Computed values

PdHg(101) on TeO2(101) by r2SCAN+rVV10 → closest atomic contact across the interface 2.38 Å, interface dipole potential step ΔV 0.345 eV
P42/mnm IrO2(100) on Pnma NdScO3(100) by r2SCAN+rVV10 → closest atomic contact across the interface 1.94 Å, interface dipole potential step ΔV 1.98 eV
Ir(111) on Bi2GeTe4(0001) by r2SCAN+rVV10 → closest atomic contact across the interface 2.57 Å, interface dipole potential step ΔV 0.985 eV
tetragonal GeO2(110) on Ba2In2O5(100) by r2SCAN+rVV10 → closest atomic contact across the interface 1.79 Å
Fm-3m Al(111) on Fddd RuGa2(010) by r2SCAN+rVV10 → closest atomic contact across the interface 2.47 Å, interface dipole potential step ΔV -0.447 eV
Cu3Al(100) on InSe(0001) [P63/mmc] by r2SCAN+rVV10 → closest atomic contact across the interface 2.47 Å, interface dipole potential step ΔV 0.452 eV
VRh3(100) on YOF(0001) by r2SCAN+rVV10 → closest atomic contact across the interface 1.95 Å, interface dipole potential step ΔV 1.61 eV
Ni3Si(110) on MgNb2O6(010) by r2SCAN+rVV10 → closest atomic contact across the interface 1.85 Å, interface dipole potential step ΔV -0.345 eV
PbBrF(001) on Si(100) by r2SCAN+rVV10 → closest atomic contact across the interface 2.47 Å, interface dipole potential step ΔV -0.0678 eV
Hf3Te2(001) on La2O2S(0001) by r2SCAN+rVV10 → closest atomic contact across the interface 3.38 Å, interface dipole potential step ΔV -0.113 eV
TiTe2(0001) on PbSe(111) by r2SCAN+rVV10 → closest atomic contact across the interface 3.29 Å, interface dipole potential step ΔV 0.667 eV
Cu(100) on Si3Ge(110) [diamond structure (100)] by r2SCAN+rVV10 → closest atomic contact across the interface 2.32 Å, interface dipole potential step ΔV -0.315 eV
P6/mmm AlB2(0001) on R3m InSe(0001) by r2SCAN+rVV10 → closest atomic contact across the interface 3.31 Å
Cu(100) on CaGeN2(001), coincidence cell 2 by r2SCAN+rVV10 → closest atomic contact across the interface 1.96 Å, interface dipole potential step ΔV 0.777 eV
Im-3m Cs(110) on P-4m2 Ga2AsP(112) [zincblende (110)] by r2SCAN+rVV10 → closest atomic contact across the interface 3.42 Å, interface dipole potential step ΔV -2.32 eV
Pm-3m LaPd3(110) on P-3m1 CaMg2Sb2(0001) by r2SCAN+rVV10 → closest atomic contact across the interface 2.65 Å, interface dipole potential step ΔV 0.631 eV
Pt(100) on Lu2O3(100) by r2SCAN+rVV10 → closest atomic contact across the interface 2.03 Å, interface dipole potential step ΔV 0.833 eV
P213 CoSi(100) on I4/mmm Sr2ZnN2(001) by r2SCAN+rVV10 → closest atomic contact across the interface 1.74 Å, interface dipole potential step ΔV 3.05 eV
P63/mmc Ru(10-11) on I41/amd HfSiO4(110) by r2SCAN+rVV10 → closest atomic contact across the interface 2.05 Å, interface dipole potential step ΔV 0.0748 eV
Pt(100) on Sc2O3(100), coincidence cell 3 by r2SCAN+rVV10 → closest atomic contact across the interface 2.02 Å, interface dipole potential step ΔV 0.920 eV
ZrTe3(10-1) on Bi2Te3(0001) by r2SCAN+rVV10 → closest atomic contact across the interface 3.53 Å, interface dipole potential step ΔV 0.0624 eV
Al(111) on GaSb(110) by r2SCAN+rVV10 → closest atomic contact across the interface 2.57 Å, interface dipole potential step ΔV -0.228 eV
P63/mmc Re(0001) on R-3m RbHoSe2(0001) by r2SCAN+rVV10 → closest atomic contact across the interface 3.48 Å, interface dipole potential step ΔV 3.24 eV
Al(100) on Y2GeO5(110) by r2SCAN+rVV10 → closest atomic contact across the interface 1.78 Å, interface dipole potential step ΔV 0.679 eV